Compound	Space group	Theory	Bulk modulus K [GPa]
CoTaS$_4$	Pmn2$_1$, No. 31	r2SCAN+rVV10	45
lanarkite (Pb$_2$O(SO$_4$))	-	r2SCAN	45